Calculated properties

We ran HSE06 hybrid DFT on ZnSiO3 (space group R3c) and found that its computed band gap is 5.83 eV.